First-principles data

At the r2SCAN meta-GGA level, an O atom (bonded to 1 In and 2 Zn; 2.70 Å from the defect) at an O vacancy (charge 0; the missing O was bonded to 1 In, 1 Ga and 1 Zn; nearest metals Zn at 1.3 Å, Ga at 2.0 Å, In at 2.4 Å, Ga at 3.2 Å and Ga at 3.5 Å) in amorphous InGaZnO4 (cooled at 270 K/ps) (remark: such values missed their lab check; a learned potential made the glass) shows a quadrupole coupling C_Q of ¹⁷O of 4.34 MHz and a field-gradient asymmetry η of 0.60. According to r2SCAN meta-GGA, an O atom (bonded to 2 In and 2 Zn; 3.34 Å from the defect) at an O vacancy (charge 0; the missing O was bonded to 2 In and 2 Zn; nearest metals In at 1.5 Å, Zn at 1.9 Å, In at 2.6 Å, Zn at 3.0 Å and Zn at 3.0 Å) in a-InZnO (In:Zn = 1:2) (remark: such values missed their lab check; a learned potential made the glass) has a quadrupole coupling C_Q of ¹⁷O of 2.23 MHz and a field-gradient asymmetry η of 0.44. According to r2SCAN meta-GGA, an O atom (bonded to 3 In; 3.46 Å from the defect) at an O vacancy holding two H (charge 0; as two H on metals; the missing O was bonded to 4 In; nearest metals In at 2.2 Å, In at 2.2 Å, In at 2.2 Å, In at 2.3 Å and In at 3.7 Å) in amorphous In-Ga-Zn oxide (In:Ga:Zn = 4:1:1) (remark: such values missed their lab check; a learned potential made the glass; includes a lasting rearrangement of the glass) has a quadrupole coupling C_Q of ¹⁷O of 4.73 MHz and a field-gradient asymmetry η of 0.26. At the HSE06 on r2SCAN geometries level, an O atom (bonded to 2 In, 1 Ga and 1 Zn at 1.84 to 2.60 Å) in amorphous indium gallium zinc oxide with an atomic ratio of In:Ga:Zn = 2:2:1 (non-defective cell, melt-quench realization 7) (remark: such values missed their lab check; a learned potential made the glass; the sign means little, as η is near 1) shows a quadrupole coupling C_Q of ¹⁷O of -4.39 MHz. According to r2SCAN meta-GGA, an O atom (bonded to 4 In; 3.20 Å from the defect) at an O vacancy holding one H (charge +1; as H on metal; the missing O was bonded to 4 In; nearest metals In at 2.2 Å, In at 2.2 Å, In at 2.3 Å, In at 2.3 Å and In at 3.4 Å) in amorphous indium gallium zinc oxide with an atomic ratio of In:Ga:Zn = 10:1:1 (remark: such values missed their lab check; a learned potential made the glass) has a quadrupole coupling C_Q of ¹⁷O of 1.88 MHz and a field-gradient asymmetry η of 0.63. According to r2SCAN meta-GGA, an O atom (bonded to 4 In at 2.17 to 2.32 Å) in amorphous indium gallium zinc oxide with an atomic ratio of In:Ga:Zn = 2:1:1 (non-defective cell, melt-quench realization 3) (remark: such values missed their lab check; a learned potential made the glass) has a quadrupole coupling C_Q of ¹⁷O of -2.90 MHz and a field-gradient asymmetry η of 0.16. According to r2SCAN meta-GGA, an O atom (bonded to 2 In and 2 Zn at 1.94 to 2.24 Å) in amorphous In-Ga-Zn oxide (In:Ga:Zn = 1:1:2) (defect-free, quenched sample 5) (remark: such values missed their lab check; a learned potential made the glass) has a quadrupole coupling C_Q of ¹⁷O of 3.02 MHz and a field-gradient asymmetry η of 0.10. According to HSE06 on r2SCAN geometries, an O atom (bonded to 3 Ga at 1.88 to 1.97 Å) in a-GaZnO (Ga:Zn = 5:1) (non-defective cell, melt-quench realization 1) (remark: such values missed their lab check; a learned potential made the glass) has a quadrupole coupling C_Q of ¹⁷O of 5.05 MHz. According to r2SCAN meta-GGA, an O atom (bonded to 3 In and 1 Zn; 3.36 Å from the defect) at an O vacancy (charge +2; the missing O was bonded to 1 In and 3 Zn; nearest metals Zn at 2.0 Å, In at 2.3 Å, Zn at 2.4 Å, Zn at 2.5 Å and In at 3.6 Å) in amorphous In-Ga-Zn oxide (In:Ga:Zn = 5:1:6) (remark: such values missed their lab check; a learned potential made the glass; the sign means little, as η is near 1) has a quadrupole coupling C_Q of ¹⁷O of 2.50 MHz and a field-gradient asymmetry η of 0.93. According to LAK on r2SCAN geometries, an O atom (bonded to 3 Ga; 3.04 Å from the defect) at interstitial H (charge -1; as a hydroxyl; nearest metals Ga at 2.5 Å, In at 2.8 Å, Zn at 2.8 Å, Zn at 3.2 Å and Ga at 3.3 Å) in amorphous indium gallium zinc oxide with an atomic ratio of In:Ga:Zn = 3:1:2 (remark: such values missed their lab check; a learned potential made the glass; it may ionize in a larger cell; metals trap two of the electrons, and in HSE06 such forms are almost never as stable as charge +1) has a quadrupole coupling C_Q of ¹⁷O of 5.66 MHz. At the LAK on r2SCAN geometries level, an O atom (bonded to 1 In and 3 Zn; 3.41 Å from the defect) at interstitial H (charge -1; as H on metal; nearest metals Zn at 1.8 Å, In at 1.9 Å, Zn at 2.0 Å, Zn at 3.0 Å and In at 3.1 Å) in a-InZnO (In:Zn = 1:1) (remark: such values missed their lab check; a learned potential made the glass; it may ionize in a larger cell; usually not the lowest form at this charge) shows a quadrupole coupling C_Q of ¹⁷O of -1.81 MHz. At the r2SCAN meta-GGA level, an O atom (bonded to 3 In and 1 Zn at 2.12 to 2.19 Å) in a-InZnO (In:Zn = 1:3) (non-defective cell, melt-quench realization 4) (remark: such values missed their lab check; a learned potential made the glass) shows a quadrupole coupling C_Q of ¹⁷O of 4.00 MHz and a field-gradient asymmetry η of 0.56. At the LAK on r2SCAN geometries level, an O atom (bonded to 2 In and 2 Zn; 2.77 Å from the defect) at an O vacancy (charge +2; the missing O was bonded to 3 In and 1 Ga; nearest metals In at 2.3 Å, In at 2.3 Å, Ga at 2.5 Å, In at 2.6 Å and In at 3.4 Å) in amorphous indium gallium zinc oxide with an atomic ratio of In:Ga:Zn = 5:1:3 (remark: such values missed their lab check; a learned potential made the glass; the sign means little, as η is near 1) shows a quadrupole coupling C_Q of ¹⁷O of 2.22 MHz. According to LAK on r2SCAN geometries, an O atom (bonded to 2 In and 1 Zn; 2.96 Å from the defect) at interstitial H (charge -1; as H on metal; nearest metals In at 1.9 Å, In at 2.0 Å, Zn at 3.1 Å, Zn at 3.3 Å and Zn at 3.5 Å) in amorphous indium gallium zinc oxide with an atomic ratio of In:Ga:Zn = 2:1:2 (remark: such values missed their lab check; a learned potential made the glass; usually not the lowest form at this charge; includes a lasting rearrangement of the glass) has a quadrupole coupling C_Q of ¹⁷O of 5.13 MHz. At the r2SCAN with semicore states level, an O atom (bonded to 2 Ga and 1 Zn at 1.80 to 2.03 Å) in amorphous In-Ga-Zn oxide (In:Ga:Zn = 1:3:2) (defect-free, quenched sample 4) (remark: such values missed their lab check; a learned potential made the glass) shows a quadrupole coupling C_Q of ¹⁷O of 6.11 MHz. At the r2SCAN with semicore states level, an O atom (bonded to 3 In at 2.03 to 2.11 Å) in a-In2O3 (non-defective cell, melt-quench realization 4) (remark: such values missed their lab check; a learned potential made the glass) shows a quadrupole coupling C_Q of ¹⁷O of 2.95 MHz. According to HSE06 on r2SCAN geometries, an O atom (bonded to 1 In, 1 Ga and 1 Zn; 3.66 Å from the defect) at an O vacancy holding two H (charge +2; as one H on metal and a hydroxyl; the missing O was bonded to 2 Ga and 1 Zn; nearest metals Ga at 1.8 Å, Zn at 1.9 Å, Ga at 2.0 Å, Ga at 3.2 Å and Ga at 3.4 Å) in amorphous indium gallium zinc oxide with an atomic ratio of In:Ga:Zn = 1:1:4 (remark: such values missed their lab check; a learned potential made the glass) has a quadrupole coupling C_Q of ¹⁷O of -4.60 MHz. At the HSE06 on r2SCAN geometries level, an O atom (bonded to 2 Ga and 1 Zn; 3.81 Å from the defect) at interstitial H (charge +1; as a hydroxyl; nearest metals Ga at 2.4 Å, Ga at 2.4 Å, Ga at 2.9 Å, Ga at 3.1 Å and Ga at 3.7 Å) in amorphous Ga-Zn oxide (Ga:Zn = 1:1) (remark: such values missed their lab check; a learned potential made the glass) shows a quadrupole coupling C_Q of ¹⁷O of 6.73 MHz. According to r2SCAN meta-GGA, an O atom (bonded to 2 In and 1 Ga; 3.67 Å from the defect) at interstitial H (charge +1; as a hydroxyl; nearest metals Zn at 2.4 Å, Zn at 2.5 Å, Ga at 2.6 Å, In at 2.7 Å and In at 2.8 Å) in amorphous indium gallium zinc oxide with an atomic ratio of In:Ga:Zn = 4:2:3 (remark: such values missed their lab check; a learned potential made the glass) has a quadrupole coupling C_Q of ¹⁷O of 5.07 MHz and a field-gradient asymmetry η of 0.24. At the LAK on r2SCAN geometries level, an O atom (bonded to 2 In and 2 Ga; 2.81 Å from the defect) at an O vacancy holding two H (charge +2; as one H on metal and a hydroxyl; the missing O was bonded to 1 In and 2 Ga; nearest metals Ga at 1.6 Å, In at 2.1 Å, Ga at 2.7 Å, Ga at 3.0 Å and In at 3.2 Å) in a-InGaO (In:Ga = 1:1) (remark: such values missed their lab check; a learned potential made the glass) shows a quadrupole coupling C_Q of ¹⁷O of -3.18 MHz. According to r2SCAN meta-GGA, an O atom (bonded to 3 In; to 4 In without the defect; 3.07 Å from the defect) at an O vacancy holding two H (charge +2; as one H on metal and a hydroxyl; the missing O was bonded to 3 In; nearest metals In at 1.8 Å, In at 2.2 Å, In at 2.3 Å, In at 3.7 Å and In at 3.7 Å) in a-InGaO (In:Ga = 3:1) (remark: such values missed their lab check; a learned potential made the glass; the sign means little, as η is near 1) has a quadrupole coupling C_Q of ¹⁷O of 2.82 MHz and a field-gradient asymmetry η of 0.93. At the r2SCAN meta-GGA level, an O atom (bonded to 3 Ga at 1.83 to 1.97 Å) in amorphous In-Ga oxide (In:Ga = 1:5) (defect-free, quenched sample 1) (remark: such values missed their lab check; a learned potential made the glass) shows a quadrupole coupling C_Q of ¹⁷O of 5.50 MHz and a field-gradient asymmetry η of 0.55. At the r2SCAN meta-GGA level, an O atom (bonded to 2 Ga and 1 Zn; to 3 Ga without the defect; 2.30 Å from the defect) at an O vacancy (charge +2; the missing O was bonded to 3 Ga; nearest metals Ga at 2.0 Å, Ga at 2.1 Å, Ga at 2.2 Å, Zn at 2.7 Å and Zn at 3.1 Å) in amorphous indium gallium zinc oxide with an atomic ratio of In:Ga:Zn = 1:2:1 (remark: such values missed their lab check; a learned potential made the glass) shows a quadrupole coupling C_Q of ¹⁷O of 4.99 MHz and a field-gradient asymmetry η of 0.57. According to LAK on r2SCAN geometries, an O atom (bonded to 2 In and 1 Ga; 3.19 Å from the defect) at interstitial H (charge -1; as a hydroxyl; nearest metals Zn at 2.3 Å, In at 2.5 Å, Ga at 2.6 Å, In at 2.8 Å and In at 3.4 Å) in amorphous indium gallium zinc oxide with an atomic ratio of In:Ga:Zn = 3:2:1 (remark: such values missed their lab check; a learned potential made the glass; it may ionize in a larger cell; metals trap two of the electrons, and in HSE06 such forms are almost never as stable as charge +1) has a quadrupole coupling C_Q of ¹⁷O of 5.13 MHz.